Computed values

[RPBE ΔSCF on r²SCAN+rVV10 geometries] clean (100) surface of TiN, Xe atom (bonded to Ti of the surface) of reacted XeF2 (split into Xe (on Ti) and 2 × F (on Ti)), coverage 0.86 × 10¹⁴ cm⁻² (remark: not checked against measurements; other products may be lower; the hole is probably overscreened in this small cell): ΔBE(Xe 3d5/2) vs. Xe bonded to 2 F in gas-phase XeF₂, after adding the work function Φ of the adsorbate-free surface = -5.46 eV
[r²SCAN+rVV10] Si(001)-2x1 with a chemisorbed H layer, band of the bend of H bonded to two Si (mixed with the bend of SiH bonded to two Si; the higher in wavenumber of 2 such; one mode per cell) at the reacting site after the step H* + H* → H2(g) (with both atoms from the first of two neighbouring top atoms that aren't dimerised (SiH-H and SiH-H); each site atom also has an outer H), computational cell 2.4 nm² in area (remark: the product may have lower forms): fraction of the band's vibrational character from the assigned motion = 64 %
[GGA-PBEsol] S_Al substitutional defect at the coincidence-site interface of RuAl(110) and cubic (3C) SiC(111) with Si termination, 1.64 nm² of interface per solute atom, surface cell ratio 13:20, relative rotation 16.1°, residual SiC strain 0.8% / -1.3% (remark: the same calculation in r2SCAN missed its lab check; an idealized interface, with no sites tried inside the SiC): Rice-Wang change in cleavage work per impurity atom (negative when embrittling), impurity left on the RuAl side of the cleaved interface = -0.41 eV
[optB88-vdW//r²SCAN+rVV10] bare tungsten(110), reaction [C2H5S]* + Hf(NMe2)4 → NMe2* + [C2H5S]Hf(NMe2)3 (Hf(NMe2)4 = tetrakis(dimethylamido)hafnium) at a full inhibitor layer of diethyl sulfide (bound by Et2S → C2H5S* + C2H5*; 2.7 per nm²), less one molecule per cell,, 1.48 nm² of surface per supercell (remark: not checked against measurements): reaction energy before product desorption, relative to the separated reactants = -0.21 eV, reaction energy to the fully separated products, referenced to the separated reactants = 0.85 eV
[PBE0-D3(BJ)] gaseous TaEt5: total dipole moment = 1.98 D, ε_HOMO = -6.62 eV, calculated HOMO–LUMO gap = 5.51 eV, zero-point vibrational energy (ZPVE) = 844.9 kJ mol⁻¹, S°(298 K) = 562 J/(mol K), strongest infrared absorption peak, harmonic wavenumber = 3028 cm^-1
[TASK] a C dangling bond (backed by three Si, a C adatom over a second-layer C) with added H near the interface of SiO2 on the polar faces of 4H-SiC, 0.4 Å into the amorphous SiO2 from interface 1, the Si face, (0001), of 4H-SiC against SiO2 (remark: one site in one model; shallow levels aren't counted; a lower structure may be missing; the defect moves or rebonds away from this site): equilibrium charge state for E_F = E_VBM of 4H-SiC = 2 e, stable defect charge in the n-type limit (E_F = E_CBM) of 4H-SiC = 0.00 e
[HSE06 ΔSCF on r²SCAN+rVV10 geometries] OH-terminated m-HfO₂(1̄11) (terminal OH: 2.3 nm⁻², bridging OH: 2.3 nm⁻²), C atom (in C10H24MoN3; bonded to N and 3 C; C-N 1.44 Å, C-C 1.53 to 1.54 Å) of the adsorbed product of the step O-H* + Mo(NtBu)2(NMe2)2 → O-Mo(NtBu)2(NMe2)* + HNMe2, coverage 0.76 × 10¹⁴ cm⁻² (remark: not checked against measurements; the product may have lower forms): core-level C 1s binding-energy shift (relative to C bonded to N and 3 C in gaseous Mo(NtBu)2(NMe2)2) = 0.39 eV
[r²SCAN] MoSi₂ in I4/mmm, tetragonal, cleavage fracture on (101) planes, C11b structure, cleaved between layers 0.98 Å apart, both surfaces Si-terminated: rigid decohesion energy at an opening of 1.05 Å = 3.282 J/m^2, rigid decohesion energy at an opening of 1.4 Å = 4.042 J/m^2, rigid decohesion energy at an opening of 1.9 Å = 4.527 J/m^2, rigid decohesion energy at an opening of 2.6 Å = 4.801 J/m^2, rigid decohesion energy at an opening of 3.6 Å = 4.942 J/m^2, energy per unit area to pull the two halves far apart without relaxation = 5.002 J/m^2
[r²SCAN] AlN in P6₃mc, hexagonal, glide on (0001) with slip vector 1/3[11̄00], glide-set plane, 2% in-plane biaxial tension: magnitude of the slip vector = 1.830 Å
[r²SCAN+rVV10//rev-vdW-DF2] an adlayer of NO on Si-terminated NiSi2(111), 1.15 nm² cell (remark: not checked against measurements; the surface itself rearranges; at best metastable in rev-vdW-DF2; lies above a mixture of thinner and denser layers in rev-vdW-DF2; may be too high, as it was run without spin): mean energy of adsorption per adsorbed species at 9.5 nm⁻² (more negative = stronger binding, zero = unbound) = -1.87 eV
[PBE0-D3(BJ)] gas-phase reaction HfCl3(SH) → HfCl3 + SH: d(Hf-S) to the leaving ligand in the reactant = 2.399 Å, total WMBO to the leaving ligand = 1.12, relaxed force constant of the cleaved bond, before cleavage = 216 N/m, q_Bader(LG), reactant (LG = leaving group) = -0.52 e, ΔE_elec for dissociation into unrelaxed fragments = 414 kJ mol⁻¹
[r²SCAN+rVV10] bare Ru(0001), C atom (bonded to 3 C and Ru; one of 3 alike) of intact adsorbed (2,4-dimethylpentadienyl)(ethylcyclopentadienyl)ruthenium, coverage 0.99 per nm² (remark: partly dissociated, with a bond stretched by over 18%): smallest bond length d(C–C) = 1.42 Å, maximum C–C bond length = 1.51 Å, bond distance R(C–Ru) = 2.22 Å, vertical distance above the highest heavy atom of the adsorbate-free surface = 3.2 Å
[r²SCAN+rVV10] polar orthorhombic (Pca21) ZrO₂ with Ce on 6.25% of the cation sites, Zr₃₀Ce₂O₆₄ SQS (one configuration), (111) film strained biaxially by 0%, collective polarization reversal, o-t-o path: mean anion displacement between the two polarization states, relative to the cations = 0.558 Å, effective anion charge averaged over the switching path = -1.96 e
[r²SCAN+rVV10] monoclinic As₂Se₃, Ru_As defect, site 4e (3 × Se, mean bond length 2.42 Å) (remark: this charge state isn't settled): d_min(Ru–Se), q = -3 = 2.46 Å, magnitude of the Ru displacement from its lattice site for defect charge -3 = 0.28 Å
[transition-state theory on optB88-vdW//r²SCAN+rVV10] unpassivated, adsorbate-free p(2x2) Ge(100) with asymmetric surface dimers, SiH4 adsorbed, in-plane cell area 1.28 nm², pressure of the gas 10 Pa (remark: not checked against measurements): lg θ_eq for molecular adsorption at 250 °C, with no reactions considered = -7.4
[LAK on r²SCAN geometries] a-InGaZnO₄ cooled at a rate of 3 × 10¹² K/s, H atom (neighbours Zn at 1.81 Å (which has 4 O), Zn at 2.13 Å (4 O); nearest O at 2.35 and 2.39 Å) with the most spin in its sphere at interstitial H (charge 0; as H on metal; nearest metals Zn at 1.8 Å, Zn at 2.1 Å, In at 2.6 Å, Zn at 2.8 Å and In at 3.1 Å) (remark: a learned potential made the glass; the structure isn't a minimum in HSE06; this form is never the stable one in HSE06): A_iso(¹H) = 1056 MHz, smallest-magnitude principal value of the ¹H hyperfine tensor = 1053 MHz, ¹H HFCC (intermediate-magnitude principal component) = 1055 MHz, ¹H hyperfine coupling tensor principal component (largest in magnitude) = 1060 MHz
[ωB97M-V without VV10//ωB97X-D3(BJ)] gaseous YI3, name: yttrium triiodide: permanent electric dipole moment = 0.02 D
[HSE] 2H-MoTe2 in P63/mmc, Sb on Te's site (remark: may be too deep; not checked against measurements): (0/−) acceptor level above the valence band = 0.20 eV, (0/−) acceptor level below the conduction band = 1.01 eV
[r²SCAN + spin-orbit coupling] Hf2Hg in I4/mmm, r2SCAN structure (remark: the lattice has imaginary phonons at 295 K in one or more functionals): ballistic conductance per unit area across the (001) plane = 0.358 ×10¹⁵ S/m², ballistic conductance per unit area across the (100) plane = 0.538 ×10¹⁵ S/m², ballistic conductance per unit area across the (110) plane = 0.576 ×10¹⁵ S/m², ballistic conductance per unit area across the (101) plane = 0.526 ×10¹⁵ S/m², ballistic conductance per unit area across the (111) plane = 0.568 ×10¹⁵ S/m²
[rev-vdW-DF2//r²SCAN+rVV10] ZnF2(110) with one added ZnF2 unit, reaction ZnCl2* → ZnCl2(g) at the added Zn atom (originally bonded to 5 F), 1.65 nm² cell (remark: not checked against measurements): E_des(etch product) = 1.35 eV
[r²SCAN+rVV10] H₂O₂ adsorbed on β-Si₃N₄(0001) carrying 6.0 F atoms and 6.0 NH groups per square nanometre, molecularly adsorbed at 0.67 per nm²: closest H···F hydrogen-bonding contact, adsorbate O-H as donor = 1.89 Å, largest change in oxygen-hydrogen bond length on adsorption = 0.005 Å, maximum change in O–O bond length upon adsorption = 0.000 Å
[detailed balance with unit sticking on r²SCAN+rVV10//rev-vdW-DF2] HiPr-amd adsorbed on Ni-terminated δ-Ni2Si(100) (axes b < a < c), HiPr-amd: N,N'-diisopropylacetamidine (remark: the same calculation in rev-vdW-DF2 missed its lab check on binding energies): log10 k_des (s⁻¹) at 200 °C = -3.5, log10 k_des (s⁻¹) at 300 °C = 0.6, log10 k_des (s⁻¹) at 400 °C = 3.4
[HSE] low quartz (SiO₂), P_Si–F_O, charge -1, spin 1/2, about C1 symmetry, nucleus: P with 3 O at 1.62 to 1.74 Å and 1 Si at 2.47 Å, part of the defect and with the most spin (remark: this charge is never the stable one; the isotropic part lacks core polarization): A_iso(³¹P) = 818 MHz, b(³¹P) (A∥ = a + 2b) = 122 MHz
[GGA-PBEsol] Gd/F co-substituted polar orthorhombic Hf₀.₅Zr₀.₅O₂, Gd at 3.12% of the cation sublattice and F at 1.56% of the anion sublattice, fully relaxed, one Zr₁₆Hf₁₅GdO₆₃F SQS, uniform shift-across (SA) switching path through Pbcm, O passing through the cation planes (remark: not checked against measurements): energy barrier to polarisation reversal, ΔE_b = 147.9 meV per formula unit, energy of the switched state referenced to the as-built state, dopants staying on the same sites = 0.5 meV per formula unit, half of the polarisation reversal 2P_s along the c-axis = 66.0 μC/cm2